First-principles data

InAlO3 (space group Cc), (010) slab, 9.1 Å thick film | RPBE (remark: doubtful: the cells may differ in a second way, such as a distortion that only some of them made, so their differences needn't come from the stated change) | EA: 4.29 eV
CdZnF4 (space group Cmmm), (100) slab, 13.9 Å thick film | RPBE | EA: 5.46 eV
HfNbO4 (space group Pmmn), (100) slab, 7.1 Å thick film | r2SCAN+SOC | EA: 3.09 eV
rh-indium sesquioxide, (0001) slab, 9.8 Å thick film | r2SCAN+rVV10 | EA: 4.89 eV; vs experimental value: In2O3 (Ia-3): electron affinity = 4.5 eV
Ge4Si (space group C2/m), (100) slab, 17.2 Å thick hydrogen-passivated film | HSE06@PBE | EA: 3.45 eV
Ga2NP (space group R3m), (11-20) surface, 3.5 Å film | r2SCAN | EA: 3.18 eV
Al2NP (space group P3m1), (11-20) surface, 5.2 Å film | PBE | EA: 4.10 eV
Hg2SSe (space group P3m1), (11-20) slab, 6.5 Å thick film | PBE | EA: 4.53 eV
GaAlAsSb (space group P3m1), (11-20) slab, 6.3 Å thick film | WC | EA: 4.46 eV
wurtzite MgTe (space group P63mc), (10-10) surface, 4.0 Å film | HSE06@PBE | EA: 2.66 eV
wurtzite AlN (space group P63mc), (10-10) surface, 8.1 Å film | PBEsol | EA: 3.16 eV; vs experimental value: AlN (P63mc): electron affinity = 1.9 eV
gallium(III) antimonide, (110)-oriented film, approx. thickness 11 Å, Bi instead of the outermost Sb | PBE | EA: 3.79 eV
CdCl2-type cobalt dichloride, two-dimensional crystal, 1 ML | rev-vdW-DF2 | EA: 6.27 eV
WMoSe4 (space group C2/m), two-dimensional crystal, 3L | LDA | EA: 4.32 eV
hafnium titanate (space group Pc), (010) slab, 15.8 Å thick film | LAK | EA: 4.66 eV
SnGeO4 (space group Cmmm), (100) slab, 6.5 Å thick film | PBEsol | EA: 7.02 eV